Formula	Symmetry	System	Theory	Result
orthorhombic ZnGaTe₂I	C222₁	-	r2SCAN+rVV10	density 5.45 g/cm³; energy above competing phases 2 meV/atom; cohesive energy 2.75 eV/atom
trigonal AuMoN	P3̄	-	r²SCAN	density 13.15 g/cm³; energy above competing phases 30 meV/atom; states at Fermi level 0.27 per eV per atom
Ca4SiO2	P4mm	-	r²SCAN	density 2.74 g/cm³; energy above competing phases 42 meV/atom; cohesive energy 4.72 eV/atom; states at Fermi level 0.09 per eV per atom
hexagonal NbMn₂AlC₂	P6₃/mmc	-	GGA-PBEsol	density 6.36 g/cm³; energy above competing phases 27 meV/atom; states at Fermi level 0.50 per eV per atom
orthorhombic Fe₂Ga₃Al₅	Pmmn	-	r²SCAN	density 5.18 g/cm³; energy above competing phases 61 meV/atom; cohesive energy 3.69 eV/atom; states at Fermi level 0.17 per eV per atom
rhombohedral YCo₃	R3̄m	-	revTPSS	density 7.89 g/cm³; states at Fermi level 1.25 per eV per atom
trigonal ScGa₄N₅	P3m1	no spin	r²SCAN	density 5.68 g/cm³; cohesive energy 4.83 eV/atom; states at Fermi level 0.019 per eV per atom
orthorhombic TiTeF₈	Pbca	-	r2SCAN+rVV10	density 3.91 g/cm³; energy above competing phases 3 meV/atom; cohesive energy 4.41 eV/atom
tetragonal TaRh₆Sb	P4/mmm	-	r²SCAN	density 12.92 g/cm³; energy above competing phases 6 meV/atom; cohesive energy 5.85 eV/atom; states at Fermi level 0.60 per eV per atom
Fe4Os3Ir9	Pm-3n	-	r²SCAN	density 19.11 g/cm³; energy above competing phases 117 meV/atom; cohesive energy 6.69 eV/atom; states at Fermi level 0.92 per eV per atom
monoclinic TaMoO	P2₁/c	-	r²SCAN	density 11.29 g/cm³; states at Fermi level 0.36 per eV per atom
cubic Y₂Co₂O₇	Fd3̄m	-	r2SCAN+U	density 5.70 g/cm³; energy above competing phases 56 meV/atom
orthorhombic HoNiPb₅	Cmcm	-	r²SCAN	density 11.00 g/cm³; energy above competing phases 80 meV/atom; states at Fermi level 0.54 per eV per atom
Mn3TiN3	P4/mmm	-	r²SCAN	density 5.92 g/cm³; energy above competing phases 77 meV/atom; cohesive energy 5.00 eV/atom
AuSb4P5	P-1	-	r2SCAN+rVV10	density 5.80 g/cm³; energy above competing phases 72 meV/atom; cohesive energy 3.24 eV/atom; states at Fermi level 0.14 per eV per atom
YFeAl	Pnma	-	r²SCAN	density 4.85 g/cm³; energy above competing phases 116 meV/atom; cohesive energy 4.33 eV/atom; states at Fermi level 0.42 per eV per atom